Calculated properties

FeMo₅ in #12 by DFT (PBEsol) => net moment 0.39 μB per atom
TaMoTiO₆ in #163, uniaxial strain ε = -1.5% along [112̄0] by r2SCAN meta-GGA => net moment 0.33 μB per atom
InMoMg₂O₆ in #146, (0001) plane strained biaxially by +1% by r2SCAN meta-GGA => net moment 0.10 μB per atom
VCu5 in Cmmm by DFT (PBEsol) => net moment 0.35 μB per atom
Ni₄PdMn in #216, uudd state by HISS => net moment 0.00 μB per atom
FeCo2Ga in Fm-3m, -0.8% biaxial strain in the (001) plane by mBEEF => net moment 1.26 μB per atom [measured: unstrained FeCo2Ga (Fm-3m): saturation moment per atom 1.29 μB (at 4.2 or 5 K)]
CoTiGe in #189, +1.6% axial strain along [0001] at fixed cross-section by DFT (PBEsol) => net moment 0.02 μB per atom
Fe₂B in #140, spiral order, spins rotating in 120° steps by DFT-LDA => net moment 0.00 μB per atom [measured: Fe2B (I4/mcm): saturation moment per atom 1.27 μB (0 K, absolute saturation)]
BaCuCrF6 in C2 by DFT (PBEsol) => net moment 0.33 μB per atom
Fe₃RuTa₄ in #123 by r2SCAN meta-GGA => net moment 0.47 μB per atom
C10H14FeN4O12 in P-1, at 4 GPa by mBJ => net moment 0.10 μB per atom
FeHfSb in #186 by r2SCAN meta-GGA => net moment 0.51 μB per atom
HfPdNiAl in F-43m, on the lattice of HfPdAuAl by HSE06 hybrid DFT => net moment 0.10 μB per atom
Co₂LaP in #65, (100)-layered antiferromagnetic order by DFT (PBEsol) => net moment 0.00 μB per atom
CrLi₂NaF₆ in #148, cell parameters taken from NaLi₂MoF₆ by WC => net moment 0.30 μB per atom
FeCeO₃ in #167 by PBEsol+SOC (remark: doubtful) => net moment 0.38 μB per atom
Ge₄RuCo₄Ni in #123 by DFT-LDA (remark: doubtful) => net moment 0.10 μB per atom
MnAuHf in #107 by TM (remark: not the ground state) => net moment 0.00 μB per atom
CoReGe in #189 by PBEsol+SOC => net moment 0.14 μB per atom
Rh₃Mn₂Ge in #164 by rVV10 => net moment 1.50 μB per atom
Ga₄Ni₂LuDy in #38 by HSE06 hybrid DFT (remark: not the ground state) => net moment 0.67 μB per atom
Pd₂USi₂ in #139 by HISS => net moment 0.00 μB per atom
Ni₂Pt₂Fe₃Mn₃ in #99, pressure: 1.5 GPa by GAM => net moment 2.16 μB per atom
Al₄NiCuRh₆ in #139 by BEEF-vdW => net moment 0.13 μB per atom